DFT results

According to r2SCAN+rVV10, ZnInGeAs₃ in C222₁, orthorhombic has a net magnetic moment of 0.00 μB per atom.